compound  symmetry  case  theory  result
MgLaAu4Zn2 (10-10) surface  R-3m, no. 166  3.9 Å thick  PBEsol  surface energy per unit area 1.1 J/m^2
HfSnO4  -  slab cut parallel to the (001) plane, film thickness ~10 Å, plane indexed on the ordered lattice  PBEsol  IP 6.8 eV